Formula, Space group, System, Method, Remark, Work function [eV], experiment
NpCu₂Ge₂(100), I4/mmm, film thickness 8.0 Å, r2SCAN meta-GGA, -, 4.07, -
SnTe(112̄0), P6₃/mmc, film thickness 10.8 Å, r2SCAN meta-GGA, -, 4.23, "SnTe (cubic, Fm-3m): work function = 5.4 eV (298 K)"
V₅Ru₂(001), C2/m, film thickness 13.1 Å, HSE06 hybrid DFT, -, 3.77, -
SrMgAg, P4/nmm, "(100) surface, 4.5 Å film", r2SCAN meta-GGA, doubtful, 2.49, -
HfAg(001), P4/nmm, film thickness 19.6 Å, r2SCAN+SOC, -, 4.29, -
MoPtPd, -, "(110) film, ca. 11 Å thick, in the ordered crystal's own setting", DFT-LDA, -, 5.23, -
TiIrZn₂(100), P2₁/m, film thickness 9.9 Å, SCAN+rVV10, -, 4.69, -
ScAlGe, C2/m, "(100) surface, 12.3 Å film", DFT-LDA, -, 3.64, -
Rh₄Pt(100), I4/m, film thickness 9.0 Å, DFT (PBEsol), -, 4.93, -
SnCoGe(110), F4̄3m, film thickness 14.5 Å, HSE06 hybrid DFT, -, 4.65, -
VCu₂(101̄0), P6/mmm, film thickness 14.3 Å, r2SCAN+rVV10, -, 5.17, -
RhAu₂Zn₃(110), P4/mmm, film thickness 8.6 Å, DFT (PBEsol), -, 4.88, -